DFT results

- HT-CuCN [R3m], at the lattice parameters of AgCN: rev-vdW-DF2 directionally averaged hole effective mass (harmonic mean) 3.022 mₑ, G$_H$ 10.39 GPa, isotropic Young's modulus in the Voigt–Reuss–Hill (VRH) scheme 22.50 GPa, elastic stiffness constant C$_{11}$ 5.32 GPa, elastic stiffness constant C$_{12}$ 1.41 GPa
- ruthenium silver fluoride RuAgF$_6$ [R-3], +2.4% strain along the [0001] axis, no transverse cell relaxation: r²SCAN (remark: doubtful) directionally averaged hole effective mass (harmonic mean) 1.477 mₑ
- GaBN$_2$ [P-6m2]: rev-vdW-DF2 (remark: doubtful) directionally averaged hole effective mass (harmonic mean) 0.516 mₑ
- C14H12O8S4 [P-1], +3.6% uniaxial strain along [100], other dimensions held: r²SCAN (remark: doubtful) directionally averaged hole effective mass (harmonic mean) 2.340 mₑ
- C$_3$I$_3$N$_3$ [R-3c], at p = 3 GPa: rVV10 directionally averaged hole effective mass (harmonic mean) 1.556 mₑ
- CsIrS2 [R3m]: PBEsol directionally averaged hole effective mass (harmonic mean) 0.874 mₑ, G$_H$ 41.93 GPa, isotropic Young's modulus in the Voigt–Reuss–Hill (VRH) scheme 106.6 GPa, elastic stiffness constant C$_{11}$ 164.2 GPa, elastic stiffness constant C$_{12}$ 57.48 GPa
- thallium indium bismuth hydride TlInBiH [P3m1]: r2SCAN+rVV10 directionally averaged hole effective mass (harmonic mean) 0.238 mₑ, G$_H$ 18.15 GPa, isotropic Young's modulus in the Voigt–Reuss–Hill (VRH) scheme 45.09 GPa, elastic stiffness constant C$_{11}$ 71.84 GPa, elastic stiffness constant C$_{12}$ 25.66 GPa
- C$_4$H$_5$BrClN$_3$ [P-1], at p = 1 GPa: HSE06+D3(BJ) (remark: doubtful) directionally averaged hole effective mass (harmonic mean) 1.426 mₑ
- ordered AlSBr$_{0.25}$Cl$_{0.25}$I$_{0.5}$ [P1]: PBEsol+D3(BJ) directionally averaged hole effective mass (harmonic mean) 0.721 mₑ
- Zr$_2$SnS$_2$Se$_4$ [P3m1]: r²SCAN directionally averaged hole effective mass (harmonic mean) 0.302 mₑ
- BiAs5Se6Te3 [P3m1]: optB88-vdW directionally averaged hole effective mass (harmonic mean) 0.386 mₑ
- C$_6$Cl$_2$N$_2$S$_4$ [P2$_1$/c]: LDA (remark: doubtful) directionally averaged hole effective mass (harmonic mean) 3.447 mₑ
- copper tantalum vanadium telluride Cu$_6$TaVTe$_8$ [P-4m2], biaxial ε$_∥$ = +2%, (110) plane: PBEsol directionally averaged hole effective mass (harmonic mean) 0.392 mₑ, strain energy 4.157 meV/atom, mean biaxial stress (tension positive) 1.361 GPa
- Ag4AlGa3Te8 [C2]: r²SCAN directionally averaged hole effective mass (harmonic mean) 0.201 mₑ
- C$_6$FI$_2$N$_3$O$_6$ [C2]: HSE06+D3(BJ) (remark: doubtful) directionally averaged hole effective mass (harmonic mean) 5.561 mₑ
- cesium cadmium indium chloride Cs$_4$CdIn$_2$Cl$_{12}$ [R-3m]: HSE06 (remark: doubtful) directionally averaged hole effective mass (harmonic mean) 1.843 mₑ
- Ge2Bi2Te5, sheet: PBEsol directionally averaged hole effective mass (harmonic mean) 0.507 mₑ
- C$_2$N$_2$S$_2$Se [Pnma], at p = 1 GPa: rVV10 directionally averaged hole effective mass (harmonic mean) 1.977 mₑ
- C$_{16}$H$_4$I$_4$N$_4$ [P-1], at p = 1.5 GPa: rVV10 directionally averaged hole effective mass (harmonic mean) 0.729 mₑ
- AlGaS$_2$Se [Cmc2$_1$]: rev-vdW-DF2 directionally averaged hole effective mass (harmonic mean) 0.725 mₑ
- ordered Ga$_{0.25}$Al$_{0.75}$Sb$_{0.25}$As$_{0.75}$ [P3m1]: MS1 (remark: doubtful: the gap is so narrow that the bands may be inverted) directionally averaged hole effective mass (harmonic mean) 0.228 mₑ
- zinc-blende CdSe [F-43m], +2.4% biaxial strain in the (110) plane: SCAN directionally averaged hole effective mass (harmonic mean) 0.209 mₑ, strain energy 7.591 meV/atom, mean biaxial stress (tension positive) 1.892 GPa [experiment: unstrained CdSe (P63mc): hole mass 0.6 m_e]
- C6H6Cl2N2O [P-1]: LDA (remark: doubtful) directionally averaged hole effective mass (harmonic mean) 3.701 mₑ
- Ba$_2$VO$_3$H [Immm]: r2SCAN+rVV10 (remark: doubtful) directionally averaged hole effective mass (harmonic mean) 5.298 mₑ